Simulation summary

Crystal & Functional & Nearest-neighbor N distance at the lowest-energy site [Å] & Adatom height at the lowest-energy site, relative to the outermost atom of the clean surface [Å] & Bader charge at the most stable site [e] & Adatom local spin magnetic moment, magnitude, by Hirshfeld analysis at the energetically most favourable site [μ_B] \\
\hline
a single Fe adatom on monolayer h-BN & r²SCAN+rVV10 & 2.21 & 2.35 & 0.12 & 3.93 \\